Simulation summary

When dissociation of adsorbed CH$_{3}$CH$_{2}$CH into adsorbed CH$_{3}$CH$_{2}$C and an adsorbed H atom on Ni-terminated δ-Ni$_{2}$Si(100) (axes b < a < c) is calculated with optB88-vdW//rev-vdW-DF2 (remark: not checked against measurements), the reaction energy at infinite separation of the adsorbed species is 0.41 eV.

We ran RPBE//rev-vdW-DF2 on the reaction COOH* → CO* + OH* on Ir(211) (remark: not checked against measurements) and found that its reaction energy at infinite separation of the adsorbed species is -1.04 eV.

When the reaction SiH2(g) + Cl* → SiH2Cl* (insertion in a surface bond) at a surface Si atom that is rebonded to a step on Cl-covered Si(001)-2×1 with rebonded SB steps (4.73 nm² slab cell) is calculated with r2SCAN+rVV10 (remark: not checked against measurements; a structure isn't fully relaxed; other bonds change too; the product isn't quite the equation's), the reaction energy from separated reactants to product is -1.23 eV.

When the reaction SiCl* → Cl* + Si* on Si-terminated hexagonal MoSi2(10-11) is calculated with rev-vdW-DF2 (remark: not checked against measurements), the reaction energy at infinite separation of the adsorbed species is -0.20 eV.

We ran rev-vdW-DF2 on *CH$_{2}$CHC(CCH)CHC + *O → *CHCHC(CCH)CHC + *OH on Ru(10$\bar{1}$5) (remark: not checked against measurements) and found that its reaction energy at infinite separation of the adsorbed species is 0.34 eV.

When CH$_{3}$CH$_{2}$CH* → CH$_{3}$CH$_{2}$C* + H* on Si-terminated TiSi(210) (b < c < a) is calculated with RPBE//rev-vdW-DF2 (remark: not checked against measurements), the reaction energy at infinite separation of the adsorbed species is 0.45 eV.

We ran RPBE//rev-vdW-DF2 on the elementary reaction Rh(acac)3(ads) → Rh(CH$_{3}$C(O)CHC(CH$_{2}$)O)(acac)2(ads) + H(ads) on the Rh(111) surface (acac: acetylacetonate) (remark: this method puts whole depositions too far uphill) and found that its reaction energy at infinite separation of the adsorbed species is 0.23 eV.

When CH$_{2}$CHCH* dissociation to CHCHCH* + H* at the (111) surface of copper is calculated with r2SCAN+rVV10//rev-vdW-DF2 (remark: not checked against measurements), the reaction energy at infinite separation of the adsorbed species is 0.32 eV.

We ran RPBE//r2SCAN+rVV10 on the reaction CHO2* → CHO* + O* at a full inhibitor layer of HCOOH (bound by HCOOH → CHO2* + ½ H2; 7.4 per nm²) on clean W(110) (lateral cell area: 1.48 nm²) (remark: r2SCAN+rVV10 missed its lab check on layers' densities and losses; the products may lie far above their lowest places) and found that its reaction energy excluding product desorption is 1.72 eV.

When the dissociation of adsorbed SiCH3 into adsorbed CH3 and Si on Mo(110) is calculated with r2SCAN+rVV10//rev-vdW-DF2 (remark: not checked against measurements), the reaction energy at infinite separation of the adsorbed species is -0.04 eV.

We ran optB88-vdW//rev-vdW-DF2 on the reaction Ti(N(CH3)2)Cl2* → Ti(N(CH3)2)Cl* + Cl* on Al-terminated Al3Ti(110) (remark: this method puts whole depositions too far uphill; the program warned about an electronic state) and found that its reaction energy at infinite separation of the adsorbed species is 0.39 eV.

When the reaction Ge2H6 → GeH3* + GeH3* on Ge(100)-(2×1), with one H on each dimer atom (1.28 nm² cell) is calculated with rev-vdW-DF2//r2SCAN+rVV10 (remark: not checked against measurements), the ΔE$_{rxn}$ (separated reactants → adsorbed products) is -0.23 eV.